Calculated properties

Crystal & Symmetry & Case & observed & Method & Remark & Surface energy [J/m2] \\
\hline
TlSe-type TlInS$_2$ & - & (100) facet, 11.6 Å thick film & - & r2SCAN & - & 0.22 \\
ordered Ga$_{0.8}$Al$_{0.2}$P$_{0.8}$As$_{0.2}$ & No. 44 & (100) facet, 3.9 Å thick film & - & PBEsol & - & 0.69 \\
Cs & P63/mmc & (0001) surface, 4.4 Å film & - & PBEsol & doubtful: it includes the strain energy of another functional's geometry & 0.07 \\
β-Si$_3$N$_4$ & - & (0001) facet, 7.3 Å thick film & Si3N4 (phase not stated): mean surface energy = 1.8 J/m² (clean powder) & PBE & - & 2.65 \\